Experimentally, Rh (fcc, Fm-3m) at ambient pressure has a = 3.82 Å and a density of 12.4 g/cm³ (298 K). Calculations on rhodium (Rh) in Fm-3m (under an applied pressure of 9 GPa) with DFT (PBEsol) yield a lattice constant a of 3.748 Å, a crystal density of 12.98 g/cm³, a mean NN distance of 2.650 Å, a minimum first-shell coordination distance d_min of Rh of 2.650 Å, a distance from rhodium to the furthest atom in its first coordination sphere of 2.650 Å and a relative change in volume ΔV/V_0 of -2.784 %.